Simulation summary

amorphous Si₃N₄ with 4.3 NH₂ and 4.3 NH per nm², with adsorbed ZrCl₄, not dissociated, surface concentration 0.86E14 cm-2 by r2SCAN+rVV10 (remark: one small patch, and a learned potential made the glass; the surface is metastable, as it has a lower form) => shortest interfacial Zr-N bond, adsorbate Zr to substrate N 2.34 angstrom, shortest H···Cl hydrogen-bond distance (surface N-H donor) 2.38 angstrom, largest change in d(Zr–Cl) from the free to the adsorbed molecule 0.149 angstrom